Formula & System & Functional & Remark & Result \\
\hline
near-interface N_O in an a-Al$_{2}$O$_{3}$/a-InGa$_{3}$Zn$_{2}$O$_{8}$ stack & 1.1 Å into the amorphous InGa3Zn2O8 from interface 1, at a site bonded to 2 Ga + 1 In, Fermi level at the VBM of amorphous InGa3Zn2O8, against N2 molecules and O2 molecules & HSE06 & one site in one model; includes a wider rearrangement of the stack; not converged with the cell's size; not checked against measurements & formation energy, charge state +3 -2.43 eV; formation energy, charge state +2 -0.44 eV; formation energy, charge state +1 1.98 eV \\
C2 adsorbed on θ-CuAl$_{2}$(101) (Al/Cu-terminated) & - & rev-vdW-DF2 & this method missed its lab check; the surface itself rearranges & E$_{f}$ (vs. CH$_{4}$(g), H$_{2}$(g)) 4.19 eV \\
CHCHCCH(O)CH$_{2}$CH$_{2}$CCH adsorbed on the Rh(100) surface & - & r²SCAN+rVV10//rev-vdW-DF2 & the same calculation in rev-vdW-DF2 missed its lab check & ΔE$_{form}$ with CH$_{4}$, H$_{2}$O and H$_{2}$ gases as the energy reference 6.74 eV \\
near-interface H interstitial in Al$_{2}$O$_{3}$/Ge(001) & 4.6 Å into the amorphous Al2O3 from interface 1, the upper (001) face of Ge against Al2O3, bonded to 1 O at charge +1, bonded to 2 Al at charge -1, Fermi level at the VBM of Ge, against H2 molecules & HSE06 & one site in one model; includes a wider rearrangement of the stack; not checked against measurements & formation energy, charge state +1 -1.15 eV \\